Simulation summary

According to r2SCAN, 4H-SiC (P63mc) with B on 2.08% of the C sites (1.0×10²¹ cm⁻³) (periodic array of neutral dopants, site beside 4 Si (quasi-cubic), at the undoped r2SCAN lattice, site symmetry 3m, no spin-orbit coupling) (remark: not checked against measurements; another form is close in energy, and other methods may prefer it) has a doping-induced shift of the lowest VBM-derived level of -0.356 eV, a spectral weight (SW) of the lowest of the levels split from the top of the valence band of 20 %, an E_v(doped) − E_v(undoped) for the second-lowest sublevel of the split edge of 0.208 eV and a spectral weight w of the second-lowest-lying state split from the VB edge of 77 %. According to ωB97M(2)//PBE0-D3(BJ), the gas-phase reaction GeH3(SMe) → GeH3 + SMe (remark: not checked against measurements) has a bond-breaking enthalpy at 298 K of 310.0 kJ mol⁻¹. According to r2SCAN, the Σ33 [11-2] symmetrical tilt boundary on the (714) plane in b.c.c. niobium (remark: not checked against measurements) has a work of separation into two free surfaces of 3.57 J/m². According to PBE0-D3(BJ)/SMD//B3LYP-D4 with no outer waters, the aqueous conversion of [CeO(H2O)6]²⁺ (pentagonal bipyramidal, singlet) to [CeO(H2O)7]²⁺ (dodecahedral, singlet) (balanced by liquid water) (remark: not checked against measurements) has a standard Gibbs free energy change at 25 °C of 5.3 kJ mol⁻¹. At the HISS level, oxygen vacancy near the a-SiO2/a-InGaZnO4 interface (model 2) (0.4 Å into the amorphous SiO2 from interface 1) (remark: one site in one model; a metastable level in HSE06; includes a wider rearrangement of the stack; the same calculation in HSE06 missed its lab check) shows a (+2/+1) charge transition level above the a-InGaZnO4 VBM of 2.26 eV and a (+1/0) charge transition level above the a-InGaZnO4 VBM of 1.96 eV. At the r2SCAN+rVV10 level, ZB GaN:Zn,O (4.17% of cations replaced by Zn, 4.17% of anions by O) (stress-free, one quasi-random Ga46Zn2N46O2 cell) shows an ECN(O) of 3.8 and an average bond length l_av of O of 1.996 angstrom. According to transition-state theory on ωB97M-V//r2SCAN+rVV10, the reaction O-H* + SiMe2Cl2 → O-SiMe2Cl* + HCl (SiMe2Cl2 = dichlorodimethylsilane) on methylated amorphous SiO2 with 2.8 × 10¹⁴ Si-CH3/cm² and 1.4 × 10¹⁴ OH/cm² (SiOCH model) (1.45 nm² cell, gas at 10 Pa) (remark: r2SCAN+rVV10 missed its lab check on sticking probabilities; one patch of a glass that a learned potential made; the slab may have a lower form) has an Arrhenius activation energy of the surface reaction starting from the adsorbed state at 250 °C of 1.12 eV, a log10(k/s⁻¹) from the adsorbed state at 250 °C of 0.8, a log10 k_r (reverse reaction, k_r in s⁻¹) at 250 °C of -1.3 and a base-10 logarithm of the reactive sticking coefficient, 250 °C of -10.5. According to r2SCAN+rVV10, the reaction Hf-O + H2O → Hf-OH + H-O of one molecule with one Hf-O bond in amorphous phase of HfAl2O5 (at one 2.07 Å bond picked for a low transition state, with the attacked Hf bonded to 7 O, and the leaving O to 2 Al and 1 Hf at angles of 103° and 104° to the bond) (remark: not checked against measurements; a learned potential made the glass; other bonds change too; the search is unsure in glasses with a metal; includes a lasting rearrangement of the glass) has an energy of the pre-reaction complex relative to the gas-phase molecule and the bare glass of -0.43 eV. At the harmonic transition-state theory on r2SCAN+rVV10//rev-vdW-DF2 level, the loss of one O atom from adsorbed MoO2Br2 to the Mo(110) surface, leaving MoOBr2* and O*, at a hydrogen precoverage of 5.3 atoms per nm² (1.12 nm² cell) (remark: the same calculation in rev-vdW-DF2 missed its lab check on clean surfaces' barriers; it may split as it lands; the barrier may be too high, as the path starts above the reactants' lowest state; may be too fast, as any rise to the separated fragments isn't counted) shows a log10 of the forward rate coefficient in s⁻¹ at 200 °C of 5.4, a log10 of the forward rate coefficient in s⁻¹ at 300 °C of 6.7 and a log10 of the forward rate coefficient in s⁻¹ at 400 °C of 7.6. According to LC-ωPBE-D3(BJ)/SMD//B3LYP-D4, the hydrolysis of the Si–O bond of Si(OH)3-OH in aqueous solution (3 further explicit waters, in pure water, associative path) (remark: this method missed its lab check) has a Gibbs free energy of association of the separated reactants into the reactant complex at 25 °C of 11.9 kJ mol⁻¹, a Gibbs free energy at 25 °C of adduct intermediate Int1 referenced to the infinitely separated reactants of 60.6 kJ mol⁻¹, a free energy of intermediate 2 (an adduct) with respect to the isolated reactants at 25 °C of 92.5 kJ mol⁻¹, a relative Gibbs energy of intermediate 3 (adduct, 25 °C, separated reactants = 0) of 61.6 kJ mol⁻¹, a ΔG(isolated reactants → Si–O cleavage TS4) at 25 °C of 62.8 kJ mol⁻¹ and a free energy of the product complex with respect to the isolated reactants at 25 °C of 12.8 kJ mol⁻¹. According to binary-encounter-Bethe (BEB) theory on Hartree-Fock orbitals with an ωB97M-V threshold, gaseous TiO(OH) (name: hydroxooxotitanium) (remark: not checked against measurements; its ionization threshold is unsure; Hartree-Fock's electronic state may differ from DFT's) has a total EI cross section (8 eV) of 0.00466 Å², a total EI cross section (10 eV) of 0.135 Å², a total EI cross section (12 eV) of 0.327 Å², a total EI cross section (15 eV) of 1.21 Å², a total EI cross section (20 eV) of 2.70 Å² and a total EI cross section (30 eV) of 4.72 Å². At the r2SCAN-D4//ωB97X-D3(BJ) level, HfCl(NH2) → HfCl + NH2 (gas phase) (remark: not checked against measurements; the spin-orbit correction may lower a closed shell slightly too much) shows a BDE(0 K) of 4.55 eV. According to ωB97M(2)//PBE0-D3(BJ), the gas-phase reaction InCl2(NEtMe) → InHCl2 + MeN=CHMe (remark: not checked against measurements) has a heat of reaction at 298 K (ΔH, negative if exothermic) of 81.1 kJ mol⁻¹. At the r2SCAN+rVV10 level, the etch step *NiCl + *Cl → NiCl2(g) (the Ni is an adatom, and takes Cl from the terrace) on (110) NiAl with 6.5 Cl nm⁻² on its terrace (0.92 nm² cell) (remark: the open-shell product is less sure) shows a zero-point energy correction to the reaction energy, products separated of -0.03 eV. According to rev-vdW-DF2, chlorine adatom on the (110) face of CoAl with both aluminum and cobalt in the terminating layer has a d_min(Cl–Co), adsorbate Cl to surface Co of 2.34 angstrom and a d_min(Cl–Al), adsorbate Cl to surface Al of 2.40 angstrom. At the r2SCAN level, hexagonal zinc(II) oxide (ZnO) in P63mc (wurtzite structure, in shear on (11-22) along [11-2-3], other stresses relaxed) shows a strain energy at 17.5% shear strain of 47.6 meV per atom, a strain energy at 18.4% shear strain of 51.4 meV per atom, a strain energy at 19.2% shear strain of 55.3 meV per atom and a strain energy at 21% shear strain of 60.0 meV per atom.